Simulation summary

Q: What does rev-vdW-DF2 give for bismuth manganese telluride (BiMnTe$_{3}$) in C2/m?
A: The mean distance from the Te site to its 2 nearest neighbours is 2.682 Å.